First-principles data

Formula; Symmetry; Method; Remark; net magnetization [μ_B/atom]
GaRh2Sr2; #15; r²SCAN+rVV10; -; 0.00
Bi4Te5Se; Cm; r²SCAN+rVV10; -; 0.00
ZnBa2F6; #139; r2SCAN meta-GGA; -; 0.00
CdAg2SiTe4; #82; HSE06+D3; -; 0.00
Pd5InSe; P4/mmm; r2SCAN meta-GGA; -; 0.00
Zr3Pr2O8Br2; #60; r2SCAN meta-GGA; 4f moments left out; 0.00
Cu6PtPd12; #148; r2SCAN meta-GGA; -; 0.00
V2Mn3Ca2Ba7O20; #166; r²SCAN+U; -; 0.00
MoTi7Zn8N16; #1; r²SCANh; -; 0.00
BeSrSbH; #156; r²SCAN+rVV10; -; 0.00
Ti5In2C3; R-3m; r2SCAN meta-GGA; -; 0.00
Ta8Lu7TlO32; #5; r²SCANh; -; 0.00
ordered Sr0.5Ca0.5Cu; #51; r2SCAN meta-GGA; -; 0.00
Mg2Nb5O9; P4/mmm; r2SCAN meta-GGA; -; 0.00
MoTe2; P21/m; r²SCAN+D4; -; 0.00
GdTaGe; P4/nmm; r2SCAN meta-GGA; -; 2.57